Computed values

Task: estimate the GGA-PBE result for TlInP₂ in #160 ((112̄0)-plane biaxial strain: +1%) (remark: without LO-TO splitting).
Answer: top zone-centre optical mode 291 cm⁻¹

Task: estimate the GGA-PBE result for ordered PbGe₀.₂₅Sn₀.₇₅ in #8 (remark: doubtful: it includes the strain energy of another functional's geometry).
Answer: heat of formation 0.21 eV/atom

Q: What does LDA (VWN) give for BaMgPt₆O₈ in #200?
A: The theoretical VBM–CBM gap is 0.00 eV.

Task: estimate the Stillinger-Weber (force field) result for a sheet of Mo2S3Se (+1% biaxial strain in its plane).
Answer: energy relative to the unstrained structure 2.307 meV/atom and mean in-plane 2D stress (positive = tensile) 1.237 N/m

Q: What does GGA-PBEsol give for Au3Ga3Sn2 in Pmm2?
A: The N(E) within ~0.2 eV of E_F is 0.473 states/eV per atom.

Task: estimate the GGA-PBE result for Ca₅Mn₂Sb₆ in #55.
Answer: net magnetic moment μ 0.61 μB/atom

Q: What does GW (G0W0@PBE) give for ordered GeSe₀.₇₅Te₀.₂₅ in #6?
A: The theoretical direct gap E_g,dir is 1.102 eV.

Task: estimate the PET-OMat-S (machine-learned potential) result for GeSiN₂O in #8 ((001)-plane biaxial strain: -1.5%).
Answer: atomic volume 12.7 Å^3/atom